Formula  Space group  Theory  Formation energy [eV/atom]
Al7P2As3Sb2  R3m  GGA-PBEsol  -0.3
TaNiCo2Cu2  Imm2, #44  optB88-vdW  0.0